DFT results

| crystal | symmetry | system | method | remark | result |
|---|---|---|---|---|---|
| CoSi<sub>2</sub> | No. 225 | Au impurity, rich conditions defined by equilibrium with the elemental solids or by vacancy formation energies falling to zero, other intermetallic or compound phases disregarded | r2SCAN meta-GGA | this method missed its lab check; this route is in doubt | activation energy for Si-vacancy-mediated diffusion at equilibrium under Co-rich conditions, referenced to the most stable site 2.51 eV; equilibrium E<sub>a</sub> for Si-vacancy-assisted diffusion from the ground-state site, Si-rich 4.64 eV |
| 4H-SiC | No. 186 | point defect Gd<sub>C</sub>, substitutional site 2a, coordination number 4 with Si ligands, mean bond length at the site 1.89 Å | HSE06 hybrid DFT | a further charge may be stable; not checked against measurements | minimum stable charge q<sub>min</sub> -1 e |
| a-SiO<sub>2</sub> with CH<sub>3</sub> bonded to surface Si at 4.1 groups/nm² | - | C atom (in a molecule with no bond to the surface; bonded to 2 H, N and C; one of 4 alike) of intact adsorbed Hf(NEtMe)4, surface coverage 0.69 nm⁻² | HSE06 ΔSCF on r2SCAN+rVV10 geometries | not checked against measurements; one small patch, and a learned potential made the glass | C 1s CLS relative to C bonded to 2 H, one N and one C in an isolated Hf(NEtMe)4 molecule -0.71 eV |
| In-Ga-Zn oxide (amorphous, 3:1:2 metal atomic ratio) | - | O atom (bonded to 4 In; 3.27 Å from the defect) at an O vacancy (charge 0; the missing O was bonded to 3 In and 1 Zn; nearest metals Zn at 1.5 Å, In at 2.0 Å, In at 2.4 Å, In at 2.7 Å and In at 3.4 Å) | r2SCAN meta-GGA | not checked against measurements; a learned potential made the glass; includes a lasting rearrangement of the glass; with the core hole its sign may differ | O 1s binding energy shift without final-state effects, relative to the O average in the defect-free film -0.10 eV; initial-state O 1s core-level binding energy shift relative to the same atom in the defect-free structure 0.02 eV |
| gaseous GaI3 in the saturated vapor over solid Ga2I6 | - | P21/c molecular crystal with 2 formula units in the primitive unit cell | PBE0-D4//rev-vdW-DF2 | the same calculation in rev-vdW-DF2 missed its lab check on differences between like compounds; melting and decomposition are ignored | vapor mole fraction y<sub>i</sub> at P<sub>sat</sub> = 1 Torr 0.98 |
| hydroxylated monoclinic ZrO2(-111), with 4.5 bridging OH per nm² | - | surface Zr atom (bonded to 6 O, and to F of the adsorbate; 1.7 Å below the adsorbate-free surface's top heavy atom; one of 3 alike) beside reacted NF3 (split into NO (with O from the slab, with no bond to the surface) and 3 × F (on Zr)), coverage 0.75 per nm² | HSE06 ΔSCF on r2SCAN+rVV10 geometries | its lab check passed, but had no case like this; its calibration, in a metal, may not carry over; other products may be lower; less sure for a transition metal in a compound | Zr 3d5/2 XPS binding energy referred to the vacuum level of the surface before adsorption and calibrated to a single measured peak 186.41 eV |
| amorphous In-Ga-Zn oxide (In:Ga:Zn = 2:2:1) | - | Ga atom (bonded to 4 O at 1.85 to 1.89 Å), defect-free, quenched sample 2 | r2SCAN with semicore states | such values missed their lab check; a learned potential made the glass | C_Q (e²qQ/h) of ⁷¹Ga -17.3 MHz |
| gaseous VBr | - | name: vanadium monobromide | B2GP-PLYP-D3(BJ)//ωB97X-D3(BJ) | not checked against measurements; a ground state's spin is unsure | electron affinity (adiabatic) 1.19 eV; vertical photodetachment energy of the anion 1.25 eV |
| anion dissociation (CH<sub>2</sub>CN⁻ → CHCN⁻ + H, gas phase) | - | parent molecule: cyanomethyl radical | ωB97M-V//ωB97X-D3(BJ) | not checked against measurements | energy change on dissociation at 0 K 3.98 eV |
| Mo | No. 229 | B bound to a monovacancy, B coordination: 13 Mo, incl. E<sub>f</sub>(vacancy), B source: B<sub>2</sub>H<sub>6</sub>, H<sub>2</sub> released | r2SCAN+rVV10 on rescaled r2SCAN geometries | not checked against measurements | dissolution energy neglecting zero-point vibrations 2.18 eV; ΔE<sub>sol</sub> (with r2SCAN ZPE correction) 1.77 eV |
| bare Ge(100) p(2×2) surface with tilted dimers | - | surface Ge atom (bonded to 3 Ge, and to Cl of the adsorbate; 0.5 Å below the adsorbate-free surface's top heavy atom) beside reacted HCl (split into Cl (on Ge) and H (on Ge)), surface coverage 0.78 nm⁻² | r2SCAN on r2SCAN+rVV10 geometries | other products may be lower | ground-state QTAIM charge of Ge 0.44 e; Bader charge on Ge in the core-hole state, including the charge of the hole 0.19 e |
| polar orthorhombic (Pca21) ZrO2 with Ta on 12.5% of the cation sites and compensating vacancies on 3.12% of the cation sites | - | stress-free, one quasi-random Zr27Ta4O64 cell, uniform polarization reversal with the polar and spacer layers swapping roles | HSE06 on r2SCAN+rVV10 geometries | - | calculated E<sub>g</sub> (at the transition state) 5.18 eV |